Simulation summary

[r2SCAN+rVV10] TiSi(001) on InGaN2(010) [wurtzite (10-10)]: minimum distance across the interface d_min = 1.84 Å, interfacial dipole energy = 0.12 eV
[r2SCAN+rVV10 with HSE06 band edges] V3B4(001) contact on Ba2Bi2O5(100) (remark: this method failed a lab check: a barrier's change between two metals on one substrate): Schottky barrier to the conduction band = 0.83 eV, Schottky barrier to the valence band = 1.89 eV